compound, system, theory, remark, "lattice thermal conductivity suppression (1 − κL/κL,0) at room temperature [%]", defect contribution to the thermal resistivity at room temperature [m K/kW]
4H-silicon carbide, "Si-site W (W_{Si}), 4H structure, k site of the Si sublattice, charge state 0, 2S = 2, n_def = 1e20 cm⁻³, isotropic average", HSE06 (partly with r2SCAN force constants) + T-matrix and Boltzmann transport, "the same calculation in r2SCAN missed its lab check; leaves out scattering by the defect's spin or reorientation; from a small supercell, whose images affect the defect strongly", 70, 5.0